DFT (r2SCAN) gives the Co-decorated Σ7(321)/[1̄11] STGB in fcc-Cu (substituted for Cu, areal solute concentration 1.05 atoms/nm²) (remark: the solute's site lies off the boundary plane) a d_min(Co-Cu) of 2.45 Å, a Bader charge q_B of the Co impurity of 0.21 e, a grain boundary expansion relative to the clean boundary, measured along the boundary normal of 0.00 Å and a magnetic moment of the Co impurity of 1.86 Bohr magnetons.
DFT-LDA gives layered hexagonal GaN alloyed with Li and P (8.33% and 8.33% of the cation sublattice, respectively), flat layers imposed (zero pressure, one Ga₄₀Li₄P₄N₄₈ SQS) (remark: not checked against measurements) a ΔE relative to wurtzite of 344.2 meV per formula unit.